crystal  case  theory  result
gaseous MgEtCl⁺  doublet, cation of: chloro(ethyl)magnesium  ωB97X-D3(BJ)  Hirshfeld charge on Mg 0.84 e; net Hirshfeld charge on the Et ligand 0.42 e; Hirshfeld charge on Cl -0.27 e; spin population (Hirshfeld) of the magnesium atom 0.13; Hirshfeld spin on the Et ligand 0.86; spin population (Hirshfeld) of the chlorine atom 0.01
gaseous MgCl(OiPr)  name: chloro(isopropoxo)magnesium  ωB97X-D3(BJ)  Hirshfeld charge on Mg 0.74 e; Hirshfeld charge on Cl -0.37 e; Hirshfeld charge of the isopropoxy group -0.38 e
gaseous Mg(NCO)2  name: bis(isocyanato)magnesium  ωB97X-D3(BJ)  Hirshfeld charge on Mg 0.89 e; Hirshfeld charge on each isocyanato ligand -0.45 e
gaseous Mg(iPr-amd)  name: (N,N'-diisopropylacetamidinato)magnesium  ωB97X-D3(BJ)  Hirshfeld charge on Mg 0.26 e; Hirshfeld charge on the N,N'-diisopropylacetamidinato ligand -0.26 e; spin population (Hirshfeld) of the magnesium atom 0.90; Hirshfeld spin population on the N,N'-diisopropylacetamidinato ligand 0.10
gaseous MgClBr⁺  doublet, cation of: bromochloromagnesium  ωB97X-D3(BJ)  Hirshfeld charge on Mg 0.99 e; Hirshfeld charge on Cl -0.09 e; Hirshfeld charge on Br 0.10 e; spin population (Hirshfeld) of the magnesium atom 0.00; spin population (Hirshfeld) of the chlorine atom 0.37; spin population (Hirshfeld) of the bromine atom 0.62
gaseous MgCl(OH)  name: chloro(hydroxo)magnesium  ωB97X-D3(BJ)  Hirshfeld charge on Mg 0.74 e; Hirshfeld charge on Cl -0.36 e; q_Hirshfeld(OH) -0.38 e
gaseous MgI⁻  singlet, anion of: magnesium monoiodide  ωB97X-D3(BJ)  Hirshfeld charge on Mg -0.40 e; Hirshfeld charge on I -0.60 e
gaseous MgCp(NHMe)  name: (cyclopentadienyl)(methylamido)magnesium  ωB97X-D3(BJ)  Hirshfeld charge on Mg 0.57 e; cyclopentadienyl Hirshfeld charge q(Cp) -0.20 e; Hirshfeld charge on the methylamido ligand -0.36 e
gaseous Mg(OH)(OtBu)⁺  doublet, cation of: (tert-butoxo)(hydroxo)magnesium  ωB97X-D3(BJ)  Hirshfeld charge on Mg 0.93 e; q_Hirshfeld(OH) -0.34 e; Hirshfeld charge of the tert-butoxy group 0.41 e; spin population (Hirshfeld) of the magnesium atom 0.02; sum of Hirshfeld spin populations on O and H of the hydroxo ligand 0.00; spin population on t-BuO (Hirshfeld) 0.97
gaseous Mg(NH2)(OtBu)⁻  doublet, anion of: amido(tert-butoxo)magnesium  ωB97X-D3(BJ)  Hirshfeld charge on Mg 0.03 e; Hirshfeld partial charge on the amido ligand -0.46 e; Hirshfeld charge of the tert-butoxy group -0.56 e; spin population (Hirshfeld) of the magnesium atom 0.90; Hirshfeld spin population on the NH2 ligand 0.06; spin population on t-BuO (Hirshfeld) 0.04
gaseous MgFCl  name: chlorofluoromagnesium  ωB97X-D3(BJ)  Hirshfeld charge on Mg 0.79 e; Hirshfeld charge on F -0.44 e; Hirshfeld charge on Cl -0.35 e
gaseous MgF(NH2)  name: amidofluoromagnesium  ωB97X-D3(BJ)  Hirshfeld charge on Mg 0.79 e; Hirshfeld charge on F -0.45 e; Hirshfeld partial charge on the amido ligand -0.34 e